First-principles data

r2SCAN run on trigonal InHfTaO6 [P-31c, #163] finished: V_zz(In) = 1.44 ×10²¹ V/m², asymmetry parameter η of the In EFG tensor = 0.00, magnitude of C_Q(In) = 26.9 MHz, highest ν_NQR(In) = 4.48 MHz, V_zz(Hf) = 17.4 ×10²¹ V/m², asymmetry parameter η of the Hf EFG tensor = 0.00
r2SCAN run on RbO3 [P21/c] finished: effective mass of electrons at an angle of 11° to the crystallographic c axis = 11 mₑ, electron effective mass along the b axis = 23 mₑ, electron effective mass at 11° from the normal to the bc plane = 29 mₑ
r2SCAN run on tetragonal SrZn2Ge2 [P4/nmm, #129] finished: ε″ (interband, 0.5 eV) = 29, ε″ (interband, 0.75 eV) = 19, ε″ (interband, 1 eV) = 12, ε″ (interband, 1.25 eV) = 7.0, ε″ (interband, 1.5 eV) = 5.9, ε″ (interband, 2 eV) = 18
r2SCAN run on orthorhombic LaYZr2O7 [Imma, #74] finished: hole effective mass along b = 1.3 mₑ, m_h* (∥ a) = 2.0 mₑ, m_h* (∥ c) = 2.3 mₑ
r²SCAN+rVV10 shifted to the HSE06 gap run on rhombohedral Ti3TeS8 [R-3m, #166] finished: RI (long-wavelength limit) = 3.64, clamped-ion dielectric permittivity ε(∞) = 13.2, refractive index at a wavelength of 589 nm = 2.85, long-wavelength birefringence = 1.195, optical anisotropy Δn (589 nm) = 0.133, threshold energy for direct absorption of 1 per micrometer = 1.39 eV
r²SCAN+rVV10 run on Na6TlSb4 [C2/c] finished: Drude plasma frequency = 0.62 eV, v_F,rms = 2.96 ×10⁵ m/s, ρλ = 403 ×10⁻¹⁶ Ω m², min. plasma freq. = 0.35 eV, maximum Drude plasma frequency = 0.76 eV, product of resistivity and electron mean free path along the most favourable axis = 281 ×10⁻¹⁶ Ω m²
r2SCAN run on PtIn4 [I4/mmm] finished: Drude plasma frequency = 6.71 eV, v_F,rms = 9.88 ×10⁵ m/s, ρλ = 11.2 ×10⁻¹⁶ Ω m², min. plasma freq. = 6.70 eV, maximum Drude plasma frequency = 6.72 eV, product of resistivity and electron mean free path along the most favourable axis = 11.2 ×10⁻¹⁶ Ω m²
r2SCAN run on monoclinic Ir2Sn3 [C2/c, #15] finished: cell volume per atom = 21.8 A^3/atom
r²SCAN+U run on trigonal NaMnVCl6 [P-31c, #163] finished: magnetic moment per atom = 0.78 Bohr magnetons per atom
r2SCAN run on tetragonal La2Rh5Zn2In [P4/mbm, #127] finished: resistivity–mean free path product along the worst axis = 29.6 ×10⁻¹⁶ Ω m²
r2SCAN run on Mn3Ni2 [P4/mmm] finished: shear elastic modulus = 81.6 GPa, modulus of elasticity = 202 GPa, Poisson's ratio σ = 0.24, volumetric mass density = 7.28 g/cm^3, bulk modulus under hydrostatic loading = 127 GPa, universal anisotropy index (5G_V/G_R + K_V/K_R − 6) = 0.82
r²SCAN+U run on monoclinic PuBO3 [P2_1/m, #11] finished: O 2p electron count per atom (filled states) = 4.8, barycentre of the filled part of the O 2p band referenced to the valence band edge E_v = -4.98 eV
r2SCAN run on YGe2NbO8 [I-4m2] finished: average QTAIM charge of Y = 2.30 e, average QTAIM charge of Ge = 2.46 e, average QTAIM charge of Nb = 2.94 e, average QTAIM charge of O = -1.27 e
r²SCAN+rVV10 run on trigonal RbPbAsCl6 [P312, #149] finished: ΔH_f = -1.33 eV/atom
r2SCAN run on tetragonal WIr5Ga4 [P4/mmm, #123] finished: total DOS at the Fermi energy calculated with SOC = 0.34 per eV per atom
r²SCAN+rVV10 shifted to the HSE06 gap run on monoclinic KLiPbS2 [C2/m, #12] finished: RI (long-wavelength limit) = 2.25, clamped-ion dielectric permittivity ε(∞) = 5.06, refractive index at a wavelength of 589 nm = 2.41, long-wavelength birefringence = 0.047, optical anisotropy Δn (589 nm) = 0.071, threshold energy for direct absorption of 1 per micrometer = 2.67 eV